Ba2Ag2Au4Al (#139) by r2SCAN -> absorption of a small sphere in water (400 to 700 nm) 26 μm²/μm³, absorption of a small sphere in water (700 to 1350 nm) 6.5 μm²/μm³